Calculated properties

| compound | symmetry | system | theory | E$_{vac}$ − E$_{CBM}$ [eV] |
|---|---|---|---|---|
| Ba$_{3}$NbP$_{3}$O(011) slab | Pnma | outermost layer BaP, subsurface BaP and NbO, from the bulk band edges | r2SCAN+rVV10 | 2.2 |
| Ag$_{2}$GeS$_{3}$(010) slab | Cc | outermost layer Ag, subsurface S, from the bulk band edges | r2SCAN meta-GGA | 4.8 |
| chalcopyrite AgGaTe$_{2}$(101) slab | - | outermost layer Ag, subsurface Te, from the bulk band edges | HSE06 hybrid DFT | 4.0 |
| CaAl$_{2}$Se$_{2}$S$_{2}$(011) slab | Cccm | outermost layer SeS, subsurface Al, from the bulk band edges | r2SCAN meta-GGA | 3.0 |
| Ba$_{3}$SrBiO$_{6}$(10$\bar{1}$1) slab | R$\bar{3}$ | outermost layer a half layer of Bi, subsurface O and BaO, from the bulk band edges | r2SCAN meta-GGA | 2.2 |
| NiWO$_{4}$(010) slab | P2/c | outermost layer 2 O, subsurface Ni, from the bulk band edges | HSE06 hybrid DFT | 3.6 |
| InSiTe$_{3}$(10$\bar{1}$1) slab | P$\bar{3}$1m | outermost layer Te, subsurface In, from the bulk band edges | r2SCAN+rVV10 | 4.7 |
| BaZnGeSe$_{4}$(010) slab | Ama2 | outermost layer a half layer of Ba, subsurface Se, from the bulk band edges | HSE06 hybrid DFT | 2.1 |